First-principles data

## Sr3Ni3Ga4 (space group R3m), (11-20) surface, 5.1 Å film
r²SCAN+rVV10 results
work function: 3.08 eV

## rhombohedral Na₂YTlBr₆ (space group R3, No. 146), neutral Br vacancy defect (site 1 of 2), 40-atom host supercell
hybrid DFT (HSE06) results
computed width of the largest electronic gap close to E_F: 3.199 eV
computed E_LUMO − E_HOMO: 1.079 eV
cell spin magnetic moment: 1 Bohr magnetons
maximum atom-resolved spin moment: 0.162 Bohr magnetons

## triclinic MnVP₂O₈F₂ (space group P1̄, No. 2), neutral interstitial O, 28-atom host supercell
hybrid DFT (HSE06) results
computed width of the largest electronic gap close to E_F: 3.002 eV
computed E_LUMO − E_HOMO: 3.002 eV
cell spin magnetic moment: 8 Bohr magnetons
maximum atom-resolved spin moment: 3.489 Bohr magnetons

## double perovskite Sr2AlTaO6 (space group Fm-3m), In substituting for Sr, 25% In
DFT (r2SCAN) results
a-axis length: 7.780 Å
average bond length at the dopant site (12 nearest neighbors): 2.775 Å
change in average atomic volume: -0.277 %